Computed values

Compound  System  Method  Quadrupole coupling eQVzz/h of ²⁵Mg [MHz]  Net spin on the atom (in its Voronoi cell) [electrons]
MgO  nitrogen–nitrogen complex (N(O)–N(O)), charge +3, spin 1/2, about C2v symmetry, nucleus: Mg with 4 O at 1.89 to 2.11 Å and 2 N at 1.98 to 2.54 Å, 2.54 Å from the atom with the most spin, mean of 2 alike  r2SCAN on HSE06 geometries  -6.03  0.025